Calculated properties

Sr4Pd5Zn3 [P-6m2], In substituting for Zn (site 2 of 2), 1 in 9
functional: HSE
substitution energy: -0.10 eV

SnPtGe [F-43m], Bi substituting for Ge, 1 in 8
functional: HSEsol
density of states within about 0.4 eV of the Fermi level: 0.356 states/eV per atom

ordered Sc2S0.5Te2.5 [C2/m]
functional: PET-OMAD-S (machine-learned potential)
volume: 26.2 Å³/atom

HfVSn2O8 [Immm]
functional: HISS
remark: doubtful
hole mass (harmonic mean over directions): 2.558 m_e

TaTiSi2, slab cut parallel to the (11-20) plane, about 7 Å thick ({110} on the underlying cubic axes), with Ge for the outermost Si
functional: r2SCAN+rVV10
remark: doubtful
work function: 4.75 eV

Ba2PdZn3Ga4 [P-4m2], neutral Ga vacancy (site 1 of 3), 30-atom cell, from the pure elements
functional: GGA-PBEsol
defect formation energy: 0.99 eV

PbTe2 [Pa-3]
functional: GGA-PBEsol
energy of formation: -0.15 eV/atom

Fr2SnI4, slab cut parallel to the (100) plane, about 12 Å thick (on the ordered crystal's own axes), with Br for the outermost I
functional: r²SCAN
electron affinity: 3.04 eV

Hf2VSe3Te3 [Cm], freestanding sheet, 1 layer
functional: r2SCAN+D3(BJ)
net moment: 0.17 μB/atom

ordered Ag2CdSiSe0.5S0.5Te3 [P1]
functional: PBE0
theoretical band gap: 1.66 eV

RuIr4Co3 [P4/mmm]
functional: r2SCAN+SOC
theoretical band gap: 0.00 eV

PtAu [P4/nmm], (100) slab, 11.2 Å film
functional: GGA-PBEsol
surface energy: 1.70 J/m2